Calculated properties

TiRh5Al4 [P4/mmm]; r2SCAN; shear modulus: 103 GPa; Young's modulus: 267 GPa; Poisson ratio: 0.29; density: 8.22 g/cm³; hydrostatic bulk modulus: 213 GPa; universal anisotropy index: 0.20
Ag4ZnGa [Pmm2]; r2SCAN; interband ε2 (0.5 eV): 78; interband ε2 (0.75 eV): 46; interband ε2 (1 eV): 26; interband ε2 (1.25 eV): 22; interband ε2 (1.5 eV): 21; interband ε2 (2 eV): 14
monoclinic BiCrO3; r2SCAN+U; electrons per atom (filled shells, Bi 6s): 1.8; band centre from the valence band top (filled shells, Bi 6s): -8.84 eV; electrons per atom (filled shells, Bi 6p): 1.3; band centre from the valence band top (filled shells, Bi 6p): -4.26 eV; electrons per atom (filled shells, Cr 3d): 4.1; band centre from the valence band top (filled shells, Cr 3d): -2.45 eV
Mn2AsO6 [P42/mnm]; r2SCAN+U; states at the Fermi level per eV per atom of its element (Mn 3d): 0.36; states at the Fermi level per eV per atom of its element (As 4s): 0.009; states at the Fermi level per eV per atom of its element (As 4p): 0.020; states at the Fermi level per eV per atom of its element (O 2p): 0.083
CuSCN [P63mc]; r2SCAN; mean Bader charge (Cu): 0.66 e; mean Bader charge (C): 0.61 e; mean Bader charge (N): -1.36 e; mean Bader charge (S): 0.08 e
NbVAl [Pnma]; r2SCAN; nearest neighbours (V–Al): 2.62 Å; nearest neighbours (Nb–Nb): 2.73 Å
La3ScGe2 [Immm]; r2SCAN; mean Bader charge (La): 1.05 e; mean Bader charge (Sc): 0.95 e; mean Bader charge (Ge): -2.06 e
C12H11N3O3 [P-1]; r2SCAN+rVV10; formation energy: -0.15 eV/atom